formula, case, functional, result
isolated neutral Cd–Ta diatomic system, most stable electronic state found, scalar-relativistic r2SCAN, energy of the next electron configuration found above the lowest (2.4 Å apart) 0.01 eV; energy of the next electron configuration found above the lowest (2.6 Å apart) 0.07 eV; energy of the next electron configuration found above the lowest (2.8 Å apart) 0.05 eV
isolated neutral Ne–Os diatomic system, most stable electronic state found, scalar-relativistic r2SCAN, energy of the next electron configuration found above the lowest (2.6 Å apart) 0.16 eV; energy of the next electron configuration found above the lowest (2.8 Å apart) 0.09 eV; energy of the next electron configuration found above the lowest (3 Å apart) 0.05 eV
isolated neutral P–Cu diatomic system, most stable electronic state found, scalar-relativistic r2SCAN, energy of the next electron configuration found above the lowest (0.3 Å apart) 0.66 eV; energy of the next electron configuration found above the lowest (0.6 Å apart) 0.67 eV; energy of the next electron configuration found above the lowest (0.7 Å apart) 0.17 eV; energy of the next electron configuration found above the lowest (0.8 Å apart) 0.22 eV; energy of the next electron configuration found above the lowest (0.9 Å apart) 0.63 eV; energy of the next electron configuration found above the lowest (1 Å apart) 0.38 eV
isolated neutral Si–Lu diatomic system, most stable electronic state found, scalar-relativistic r2SCAN, energy of the next electron configuration found above the lowest (0.9 Å apart) 0.17 eV; energy of the next electron configuration found above the lowest (1 Å apart) 0.61 eV; energy of the next electron configuration found above the lowest (1.1 Å apart) 0.15 eV; energy of the next electron configuration found above the lowest (1.2 Å apart) 0.70 eV; energy of the next electron configuration found above the lowest (1.8 Å apart) 0.93 eV; energy of the next electron configuration found above the lowest (2 Å apart) 0.14 eV
isolated neutral Ca–Cr diatomic system, most stable electronic state found, scalar-relativistic r2SCAN, energy of the next electron configuration found above the lowest (2.6 Å apart) 0.66 eV
isolated neutral V–As diatomic system, most stable electronic state found, scalar-relativistic r2SCAN, energy of the next electron configuration found above the lowest (0.9 Å apart) 0.81 eV; energy of the next electron configuration found above the lowest (1 Å apart) 0.27 eV; energy of the next electron configuration found above the lowest (1.1 Å apart) 0.22 eV; energy of the next electron configuration found above the lowest (1.2 Å apart) 0.62 eV; energy of the next electron configuration found above the lowest (1.4 Å apart) 0.67 eV; energy of the next electron configuration found above the lowest (1.5 Å apart) 0.20 eV
isolated neutral K–Ga diatomic system, most stable electronic state found, scalar-relativistic r2SCAN, energy of the next electron configuration found above the lowest (0.2 Å apart) 0.26 eV; energy of the next electron configuration found above the lowest (0.25 Å apart) 0.96 eV; energy of the next electron configuration found above the lowest (0.3 Å apart) 0.27 eV; energy of the next electron configuration found above the lowest (0.45 Å apart) 0.06 eV; energy of the next electron configuration found above the lowest (0.5 Å apart) 0.08 eV; energy of the next electron configuration found above the lowest (2.2 Å apart) 0.72 eV
isolated neutral O–Se diatomic system, most stable electronic state found, scalar-relativistic r2SCAN, energy of the next electron configuration found above the lowest (0.6 Å apart) 0.43 eV; energy of the next electron configuration found above the lowest (0.7 Å apart) 0.71 eV
isolated neutral Na–Rb diatomic system, most stable electronic state found, scalar-relativistic r2SCAN, energy of the next electron configuration found above the lowest (0.2 Å apart) 0.16 eV; energy of the next electron configuration found above the lowest (0.25 Å apart) 0.40 eV; energy of the next electron configuration found above the lowest (0.3 Å apart) 0.85 eV; energy of the next electron configuration found above the lowest (0.35 Å apart) 0.80 eV; energy of the next electron configuration found above the lowest (0.4 Å apart) 0.78 eV; energy of the next electron configuration found above the lowest (0.45 Å apart) 0.78 eV
isolated neutral Ga–Ge diatomic system, most stable electronic state found, scalar-relativistic r2SCAN, energy of the next electron configuration found above the lowest (1.1 Å apart) 0.51 eV; energy of the next electron configuration found above the lowest (1.2 Å apart) 0.97 eV; energy of the next electron configuration found above the lowest (1.8 Å apart) 0.22 eV; energy of the next electron configuration found above the lowest (2 Å apart) 0.40 eV; energy of the next electron configuration found above the lowest (2.2 Å apart) 0.85 eV
isolated neutral P–Zr diatomic system, most stable electronic state found, scalar-relativistic r2SCAN, energy of the next electron configuration found above the lowest (1 Å apart) 0.09 eV; energy of the next electron configuration found above the lowest (1.2 Å apart) 0.89 eV; energy of the next electron configuration found above the lowest (1.3 Å apart) 0.09 eV; energy of the next electron configuration found above the lowest (1.4 Å apart) 0.21 eV; energy of the next electron configuration found above the lowest (1.5 Å apart) 0.06 eV; energy of the next electron configuration found above the lowest (1.6 Å apart) 0.18 eV
isolated neutral K–Ca diatomic system, most stable electronic state found, scalar-relativistic r2SCAN, energy of the next electron configuration found above the lowest (0.9 Å apart) 0.79 eV; energy of the next electron configuration found above the lowest (1 Å apart) 0.08 eV; energy of the next electron configuration found above the lowest (1.1 Å apart) 0.17 eV; energy of the next electron configuration found above the lowest (1.2 Å apart) 0.04 eV; energy of the next electron configuration found above the lowest (1.3 Å apart) 0.14 eV; energy of the next electron configuration found above the lowest (1.4 Å apart) 0.21 eV
isolated neutral Nb–Sn diatomic system, most stable electronic state found, scalar-relativistic r2SCAN, energy of the next electron configuration found above the lowest (0.35 Å apart) 0.42 eV; energy of the next electron configuration found above the lowest (0.4 Å apart) 0.53 eV; energy of the next electron configuration found above the lowest (0.45 Å apart) 0.42 eV; energy of the next electron configuration found above the lowest (0.5 Å apart) 0.13 eV; energy of the next electron configuration found above the lowest (0.6 Å apart) 0.77 eV; energy of the next electron configuration found above the lowest (0.7 Å apart) 0.18 eV
an isolated pair of neutral Cu and In atoms, lowest electronic state found, scalar-relativistic r2SCAN, energy of the next electron configuration found above the lowest (1.4 Å apart) 0.45 eV; energy of the next electron configuration found above the lowest (1.5 Å apart) 0.07 eV; energy of the next electron configuration found above the lowest (1.6 Å apart) 0.22 eV; energy of the next electron configuration found above the lowest (1.8 Å apart) 0.64 eV; energy of the next electron configuration found above the lowest (2 Å apart) 0.94 eV
an isolated pair of neutral Cd and Sb atoms, lowest electronic state found, scalar-relativistic r2SCAN, energy of the next electron configuration found above the lowest (2.2 Å apart) 0.41 eV; energy of the next electron configuration found above the lowest (2.4 Å apart) 0.01 eV; energy of the next electron configuration found above the lowest (2.6 Å apart) 0.32 eV; energy of the next electron configuration found above the lowest (2.8 Å apart) 0.60 eV
isolated neutral Ni–W diatomic system, most stable electronic state found, scalar-relativistic r2SCAN, energy of the next electron configuration found above the lowest (1.8 Å apart) 0.43 eV; energy of the next electron configuration found above the lowest (2 Å apart) 0.40 eV
an isolated pair of neutral Sn and La atoms, lowest electronic state found, scalar-relativistic r2SCAN, energy of the next electron configuration found above the lowest (0.35 Å apart) 0.77 eV; energy of the next electron configuration found above the lowest (0.6 Å apart) 0.17 eV; energy of the next electron configuration found above the lowest (0.7 Å apart) 0.12 eV; energy of the next electron configuration found above the lowest (0.8 Å apart) 0.40 eV; energy of the next electron configuration found above the lowest (0.9 Å apart) 0.09 eV; energy of the next electron configuration found above the lowest (1 Å apart) 0.12 eV
isolated neutral Ru–Xe diatomic system, most stable electronic state found, scalar-relativistic r2SCAN, energy of the next electron configuration found above the lowest (1.3 Å apart) 0.47 eV; energy of the next electron configuration found above the lowest (1.4 Å apart) 0.97 eV; energy of the next electron configuration found above the lowest (1.5 Å apart) 0.58 eV; energy of the next electron configuration found above the lowest (1.6 Å apart) 0.16 eV; energy of the next electron configuration found above the lowest (1.8 Å apart) 0.07 eV; energy of the next electron configuration found above the lowest (2 Å apart) 0.09 eV
an isolated pair of neutral Ta and Tl atoms, lowest electronic state found, scalar-relativistic r2SCAN, energy of the next electron configuration found above the lowest (1.1 Å apart) 0.05 eV; energy of the next electron configuration found above the lowest (1.2 Å apart) 0.19 eV; energy of the next electron configuration found above the lowest (1.3 Å apart) 0.39 eV; energy of the next electron configuration found above the lowest (1.4 Å apart) 0.39 eV; energy of the next electron configuration found above the lowest (1.5 Å apart) 0.38 eV; energy of the next electron configuration found above the lowest (1.6 Å apart) 0.32 eV
an isolated pair of neutral K and Nb atoms, lowest electronic state found, scalar-relativistic r2SCAN, energy of the next electron configuration found above the lowest (0.6 Å apart) 0.11 eV; energy of the next electron configuration found above the lowest (0.7 Å apart) 0.90 eV; energy of the next electron configuration found above the lowest (0.8 Å apart) 0.30 eV; energy of the next electron configuration found above the lowest (1 Å apart) 0.60 eV; energy of the next electron configuration found above the lowest (1.1 Å apart) 0.60 eV; energy of the next electron configuration found above the lowest (1.2 Å apart) 0.60 eV
isolated neutral Sr–La diatomic system, most stable electronic state found, scalar-relativistic r2SCAN, energy of the next electron configuration found above the lowest (1.2 Å apart) 0.03 eV; energy of the next electron configuration found above the lowest (1.3 Å apart) 0.26 eV; energy of the next electron configuration found above the lowest (1.4 Å apart) 0.49 eV; energy of the next electron configuration found above the lowest (1.5 Å apart) 0.21 eV; energy of the next electron configuration found above the lowest (1.6 Å apart) 0.03 eV; energy of the next electron configuration found above the lowest (1.8 Å apart) 0.40 eV
an isolated pair of neutral Ni and Rh atoms, lowest electronic state found, scalar-relativistic r2SCAN, energy of the next electron configuration found above the lowest (1.6 Å apart) 0.35 eV; energy of the next electron configuration found above the lowest (1.8 Å apart) 0.27 eV; energy of the next electron configuration found above the lowest (2 Å apart) 0.02 eV
isolated neutral Sc–Ag diatomic system, most stable electronic state found, scalar-relativistic r2SCAN, energy of the next electron configuration found above the lowest (1.3 Å apart) 0.07 eV; energy of the next electron configuration found above the lowest (1.4 Å apart) 0.06 eV; energy of the next electron configuration found above the lowest (1.5 Å apart) 0.14 eV; energy of the next electron configuration found above the lowest (1.6 Å apart) 0.25 eV; energy of the next electron configuration found above the lowest (1.8 Å apart) 0.27 eV; energy of the next electron configuration found above the lowest (2 Å apart) 0.20 eV
isolated neutral Na–Ni diatomic system, most stable electronic state found, scalar-relativistic r2SCAN, energy of the next electron configuration found above the lowest (1.8 Å apart) 0.08 eV; energy of the next electron configuration found above the lowest (2 Å apart) 0.20 eV; energy of the next electron configuration found above the lowest (2.2 Å apart) 0.21 eV
isolated neutral Be–Cu diatomic system, most stable electronic state found, scalar-relativistic r2SCAN, energy of the next electron configuration found above the lowest (0.9 Å apart) 0.05 eV; energy of the next electron configuration found above the lowest (1 Å apart) 0.26 eV; energy of the next electron configuration found above the lowest (1.1 Å apart) 0.44 eV; energy of the next electron configuration found above the lowest (1.2 Å apart) 0.61 eV; energy of the next electron configuration found above the lowest (1.3 Å apart) 0.78 eV; energy of the next electron configuration found above the lowest (1.4 Å apart) 0.95 eV
isolated neutral Ga–Tl diatomic system, most stable electronic state found, scalar-relativistic r2SCAN, energy of the next electron configuration found above the lowest (2.2 Å apart) 0.75 eV; energy of the next electron configuration found above the lowest (2.4 Å apart) 0.34 eV
an isolated pair of neutral He and Be atoms, lowest electronic state found, scalar-relativistic r2SCAN, energy of the next electron configuration found above the lowest (0.05 Å apart) 0.36 eV; energy of the next electron configuration found above the lowest (0.07 Å apart) 0.73 eV; energy of the next electron configuration found above the lowest (0.125 Å apart) 0.24 eV; energy of the next electron configuration found above the lowest (0.15 Å apart) 0.61 eV; energy of the next electron configuration found above the lowest (0.3 Å apart) 0.78 eV; energy of the next electron configuration found above the lowest (0.35 Å apart) 0.54 eV
isolated neutral Ni–Ta diatomic system, most stable electronic state found, scalar-relativistic r2SCAN, energy of the next electron configuration found above the lowest (1.6 Å apart) 0.18 eV; energy of the next electron configuration found above the lowest (1.8 Å apart) 0.13 eV; energy of the next electron configuration found above the lowest (2 Å apart) 0.12 eV
isolated neutral P–Fe diatomic system, most stable electronic state found, scalar-relativistic r2SCAN, energy of the next electron configuration found above the lowest (1.2 Å apart) 0.02 eV; energy of the next electron configuration found above the lowest (1.3 Å apart) 0.12 eV; energy of the next electron configuration found above the lowest (1.4 Å apart) 0.27 eV; energy of the next electron configuration found above the lowest (1.5 Å apart) 0.23 eV; energy of the next electron configuration found above the lowest (1.6 Å apart) 0.09 eV; energy of the next electron configuration found above the lowest (1.8 Å apart) 0.10 eV
isolated neutral K–Y diatomic system, most stable electronic state found, scalar-relativistic r2SCAN, energy of the next electron configuration found above the lowest (0.6 Å apart) 0.27 eV; energy of the next electron configuration found above the lowest (0.7 Å apart) 0.57 eV; energy of the next electron configuration found above the lowest (0.8 Å apart) 0.87 eV; energy of the next electron configuration found above the lowest (0.9 Å apart) 0.15 eV; energy of the next electron configuration found above the lowest (1 Å apart) 0.01 eV; energy of the next electron configuration found above the lowest (1.1 Å apart) 0.18 eV
an isolated pair of neutral He and W atoms, lowest electronic state found, scalar-relativistic r2SCAN, energy of the next electron configuration found above the lowest (0.1 Å apart) 0.17 eV; energy of the next electron configuration found above the lowest (0.125 Å apart) 0.19 eV; energy of the next electron configuration found above the lowest (0.15 Å apart) 0.26 eV; energy of the next electron configuration found above the lowest (0.2 Å apart) 0.31 eV; energy of the next electron configuration found above the lowest (0.25 Å apart) 0.33 eV; energy of the next electron configuration found above the lowest (0.3 Å apart) 0.38 eV
an isolated pair of neutral In and Os atoms, lowest electronic state found, scalar-relativistic r2SCAN, energy of the next electron configuration found above the lowest (1.5 Å apart) 0.14 eV; energy of the next electron configuration found above the lowest (1.6 Å apart) 0.22 eV; energy of the next electron configuration found above the lowest (1.8 Å apart) 0.43 eV; energy of the next electron configuration found above the lowest (2 Å apart) 0.13 eV; energy of the next electron configuration found above the lowest (2.2 Å apart) 0.33 eV; energy of the next electron configuration found above the lowest (2.4 Å apart) 0.43 eV